Ti4NbCo5 (#123) was studied in DFT-PBEsol, where its bulk modulus equals 193 GPa.

Mg3NiO4 (#221) (double counting: following, bands: r2scan, kelvin: 600) was studied in r2SCAN+DMFT at 600 K with no U on the anions, paramagnetic, where its paramagnet's gap by DMFT equals 3.5 eV, its paramagnet's largest lasting local moment along one axis by DMFT equals 1.82 μB and its largest instantaneous local moment along one axis by DMFT equals 1.87 μB.

Cu5O2(AsO4)2 (#2) was studied in r2SCAN+U, where its density equals 5.13 g/cm³ and its energy above competing phases equals 14 meV/atom.

a Sc2TeSe2(010) slab (#12) was studied in DFT-r2SCAN, where its surface energy equals 0.49 J/m2.